Simulation summary

a-In–Ga–Zn–O with cation ratio In:Ga:Zn = 2:2:1, O atom (bonded to 1 In, 1 Ga and 1 Zn; 1.94 Å from the defect) at interstitial H (charge -1; as a hydroxyl; nearest metals Ga at 2.4 Å, Zn at 2.4 Å, Ga at 2.6 Å, In at 2.8 Å and Zn at 2.9 Å)
functional: LAK on r2SCAN geometries
remark: such values missed their lab check; a learned potential made the glass; it may ionize in a larger cell; metals trap two of the electrons, and in HSE06 such forms are almost never as stable as charge +1
quadrupole coupling C_Q of ¹⁷O: 4.00 MHz

H/fcc Ir(111) (ordered, one H atom per 1×1 cell), (1×1) surface cell
functional: LAK + Boltzmann transport
remark: the same calculation in r2SCAN missed its lab check; the layer's order was imposed; the layer has no moiré or disorder to scatter from
diffuseness 1 - p of electron scattering (share of drift momentum lost, 0 if specular): 0.431
added resistivity times thickness per surface of a thick film: 2.55 μΩ cm nm

ruthenium aluminide [Pm$\bar{3}$m, no. 221], silver diffusion by exchange with a vacancy, substituting for Al, as a complex with a vacant Al site
functional: PBEsol on r2SCAN geometries
remark: not checked against measurements; a structure wasn't relaxed in its final electronic state; a lower, disordered structure isn't counted; the vacancy wasn't relaxed in its final electronic state
solute-vacancy binding energy (positive if they attract): 0.46 eV

dissociation of adsorbed SiBr$_{2}$CH$_{3}$ into adsorbed SiBrCH$_{3}$ and adsorbed Br on the Si-terminated (021) surface of C49-TiSi$_{2}$ (indexed with a < c < b)
functional: optB88-vdW//rev-vdW-DF2
remark: not checked against measurements
reaction energy (each species adsorbed separately): -0.54 eV

electron-induced dipolar dissociation of gaseous AlF(NH$_{2}$)$_{2}$ into F⁻ and Al(NH$_{2}$)$_{2}$⁺
functional: r2SCAN-D4//ωB97X-D3(BJ)
remark: not checked against measurements
thermochemical threshold energy at 0 K: 10.21 eV

antiferrodistortive strontium titanate, yttrium at the titanium position, q = -1
functional: r2SCAN
remark: such values missed their lab check
initial-state O 1s binding-energy shift from the perfect crystal (mean over 6 atoms 2.1 Å from the defect's centre): -0.22 eV

bare (110) face of tungsten, reaction MoCl5 → MoCl4* + Cl* at a full inhibitor layer of N,N-dimethylaniline (bound by PhNMe2 → C8H10N* + ½ H2; 2.0 per nm²), less one molecule per cell,, A = 1.48 nm², P = 10 Pa
functional: transition-state theory on r2SCAN+rVV10
remark: not checked against measurements; the product can fall back, so it assumes a further step that takes 1 s; with estimated vibrations
log10 of the net rate per site in s⁻¹, ignoring competing reactions (250 °C): -0.7
log10 of the net rate per site in s⁻¹, ignoring competing reactions (400 °C): -0.3
log10 of the net rate per site in s⁻¹, ignoring competing reactions (550 °C): -0.1

β-silicon nitride, carbon interstitial, charge +3, Cs symmetry, local vibrational mode: the 3rd highest of 3, in a phonon gap
functional: r2SCAN
remark: its lab check passed, but had no case like this; may lie within the host's longitudinal optical band
isotope shift of the harmonic wavenumber (¹³C in place of ¹²C at the defect's C): -3.3 cm-1